formula & symmetry & system & functional & remark & energy of substitution [eV] \\
\hline
InNaSi₂O₆ & C2/c, no. 15 & point defect B_{Si}, sublattice concentration 1/8 & HSE06 & doubtful: two programs disagree under PBEsol & 4.26 \\
Sc-Hf-Co compound Sc₂Hf₂Co₃ & R3̄m, no. 166 & point defect Zr_{Sc}, sublattice concentration 1/8 & PBEsol & - & 0.20 \\
stannite Cu2CdGeSe4 & I-42m & Na substituting for Cd, 1 in 4 & r2SCAN & - & -0.37 \\
Hf2ZrNbS8 & P3m1 & P substituting for S (site 1 of 8), 1 in 24 & rVV10 & - & 2.63 \\
indium gallium antimonide InGa₅Sb₆ & R3, no. 146 & point defect Se_{Sb} (site 4 of 4), sublattice concentration 1/24 & PBEsol & doubtful & -0.02 \\
Ga₃In₂P₃As₂ & Cm, no. 8 & point defect Mg_{Ga} (site 2 of 3), sublattice concentration 1/9 & r2SCAN+D3(BJ) & doubtful & 0.15 \\
Mo₂WSe₂Te₄ & P6̄m2, no. 187 & substitutional vanadium impurity at the W site, sublattice concentration 1/4 & optB88-vdW & doubtful: it includes the strain energy of another functional's geometry & -0.60 \\
HgTeSe2 & - & As substituting for Se in a sheet, 1 in 24 & r2SCAN+D3(BJ)-ATM & - & 0.99 \\
Au2InSn3 & P-6m2 & Zn substituting for Au (next to 1 Au, 1 In and 6 Sn), 1 in 12 & r2SCAN & doubtful & 0.32 \\
ScPS4 & - & Pb substituting for Sc in a sheet, 1 in 6 & optPBE-vdW & doubtful: it includes the strain energy of another functional's geometry & 4.79 \\
SiC₂N₄ & Pn3̄m, no. 224 & point defect Au_{Si}, sublattice concentration 1/8 & SevenNet-0 (machine-learned potential) & - & 7.63 \\
CaLaCo4Ge4 & P4/mmm & Zr substituting for La, 1 in 4 & HSE06 & - & 0.73 \\